Calculated properties

We ran DFT (r2SCAN) on RuCuGe24Si32P6 (space group P1) and found that its formation energy from the elements is 0.02 eV per atom.

We ran DFT (r2SCAN) on the (001) facet of CeTiGe (space group I4/mmm) (remark: on (001), next to Ce) and found that its adsorption energy ΔE_ads of H2 dissociated into neighboring fragments, calculated with r2SCAN is -1.00 eV.

We ran DFT (r2SCAN) on Cs8Hg7CrH8F48 (space group Cm) and found that its cell volume per atom is 16.3 Å³ per atom.

We ran DFT (r2SCAN) on the (10-11) facet of MgNbN2 (space group P6_3/mmc) and found that its work function φ is 3.24 eV.

When K4HgAs2 (space group R-3m) is calculated with HSE06+D3, the formation energy from the elements is -0.50 eV per atom.

We ran DFT (r2SCAN) on Zr2PtSi2 (space group Immm) and found that its bulk modulus K is 175 GPa.

We ran r2SCANh on GaAl31C16Se8S8 (space group P1) and found that its cell volume per atom is 15.8 Å³ per atom.

When SmGa (space group Cmcm) is calculated with DFT (r2SCAN), the ρ_calc is 7.20 g/cm^3, the decomposition energy (negative if stable) is -27 meV per atom and the D(E_F) is 0.69 per eV per atom.

When the (10-1) facet of Eu2Zn2P3 (space group C2/m) is calculated with r2SCAN+rVV10, the γ_surf is 0.77 J/m².

We ran r2SCAN+U on the (001) facet of Ni7MnTa16O48 (space group C2/m) and found that its γ_surf is 1.30 J/m².

When the (100) facet of defect chalcopyrite ZnAl2Se4 is calculated with DFT (r2SCAN), the γ_surf is 0.56 J/m².

When Lu2Mo3O12 (space group C2/c) is calculated with hybrid DFT (HSE06), the calculated smallest valence-to-conduction band separation at the same k-point is 4.59 eV and the calculated E_gap with SO coupling is 4.54 eV.

We ran DFT (r2SCAN) on Ca3LaP3 (space group R3c) and found that its cell volume per atom is 24.8 Å³ per atom.

When KGeTaO5 (space group C2/c) is calculated with HSE06 (on a learned potential's structures, which DFT didn't relax again where its forces were small, with any size correction from that potential's own relaxations, and in HSE06's lattice), the E_m (Cu_i, lowest-barrier path, HSE06) is 0.728 eV.

When a neutral N vacancy defect in Ba3SnN (space group P6_3/mmc) (N-rich) is calculated with DFT (r2SCAN), the formation enthalpy is 0.35 eV.

When K2NaAlAs2 (space group Ibam) is calculated with hybrid DFT (HSE06), the calculated band-gap energy is 1.85 eV.

We ran r2SCAN+rVV10 on CoHg8As7P8 (space group P1) and found that its formation energy from the elements is 0.10 eV per atom.

We ran DFT-PBEsol on Ta8Al (space group I4/mmm) and found that its cell volume per atom is 17.5 Å³ per atom.

We ran DFT (r2SCAN) on the (20-1) facet of Ca4Al2Si2O11 (space group C2) and found that its γ_surf is 0.98 J/m².

We ran DFT-PBEsol on Ti2Se (space group Pnnm) and found that its elastic shear modulus is 80 GPa and its Young's modulus (Y) is 202 GPa.

When Ba8ZnNi7F32 (space group P1) is calculated with r2SCAN+U, the ρ_calc is 5.17 g/cm^3 and the decomposition energy (negative if stable) is 2 meV per atom.

When the (0001) facet of Nb3AlC2 (space group P6_3/mmc) is calculated with RPA, on RPBE's structures, the CO adsorption energy (RPA) is -2.12 eV.

When the (111) facet of TiAuAl2 (space group P4/mmm) (slab: large) is calculated with RPBE, the DFT (RPBE) adsorption energy for H* is -0.35 eV, the adsorption energy of OH calculated with the RPBE functional is -1.275 eV and the ΔE(*H) − ΔE(*OH) (GGA-RPBE) is 0.92 eV.

We ran HSEsol on K7Ca8PbBi8Cl48 (space group P-1) and found that its ρ_calc is 3.00 g/cm^3 and its decomposition energy (negative if stable) is 27 meV per atom.